First-principles data

* Sc2MgP2 in P4/mbm: r2SCAN volume 17.8 Å³ per atom
* Fr6ICl5 in C2/m: r2SCAN+rVV10 volume 46.5 Å³ per atom
* IrAsSe in Pca2_1: r2SCAN volume 17.8 Å³ per atom
* Pd6Ag5Sn in P2/m: r2SCAN volume 16.3 Å³ per atom